Calculated properties

Calculations on CdAl4Sb4S in R3m with DFT-r2SCAN yield a density of 4.28 g/cm³, an energy above competing phases of 9 meV/atom and a cohesive energy of 3.25 eV/atom.

With DFT-r2SCAN, we obtain for the (0001) surface of CsCu3O2 in P-3m1 (remark: may be polar) a surface energy of 0.65 J/m².

Calculations on SrAu5Cd in I-4m2 with DFT-r2SCAN yield a net magnetic moment of 0.00 μB per atom.

With vdW-DF3-opt2, we obtain for InAsTe in Pnma a calculated band gap of 0.22 eV.

Calculations on GdMoO4F in P21/c with r2SCAN+U (remark: the magnetic order is undecided) yield a net magnetic moment of 0.00 μB per atom.

With DFT-r2SCAN, we obtain for Ca4Zn3Si in Pmm2 a density of 3.11 g/cm³, an energy above competing phases of 45 meV/atom, a cohesive energy of 2.52 eV/atom and a states at Fermi level of 0.55 per eV per atom.

Calculations on an isolated As solute atom in Co7NiSi16 in Fm-3m with DFT-r2SCAN yield a heat of solution of As of 0.54 eV, a heat of solution of As at saturation of 0.68 eV and a change of volume by one atom of As of 3.1 Å³.

With DFT-HSE06, we obtain for the Va(O)× defect in PbSb2O6-type SrSb2O6 (O-rich) a formation energy of 3.94 eV.